Calculated properties

β-lutetium pyrosilicate by DFT (r2SCAN) => mass per unit volume 6.24 g/cm³, E_compound − E_competing phases -20 meV per atom, cohesive energy (E_coh) 6.93 eV per atom [expt.: density 6.23 g/cm³ (thortveitite type, monoclinic)]
Ca15PoS14 [Immm, no. 71] by hybrid DFT (HSE06) => computed E_g 2.04 eV
Mn3B(110) surface [P4_2/n, no. 86] by DFT (r2SCAN) => γ_surf 2.16 J m⁻²
CuSi2N3 [Cmc2_1, no. 36] by DFT (r2SCAN) => enthalpy of formation -0.86 eV per atom